CaN$_6$ (space group Fddd, #70); SCAN; effective mass of electrons: 0.83 m_0
nickel trialuminide (space group Pmmm, #47), -0.8% biaxial strain in the (001) plane; GGA-PBEsol; DOS within ~0.2 eV of E$_F$: 0.375 states/eV per atom; average band velocity magnitude at E$_F$: 8.013 10⁵ m/s; E$_{strain}$: 0.902 meV atom⁻¹; average in-plane stress (tensile positive): -1.176 GPa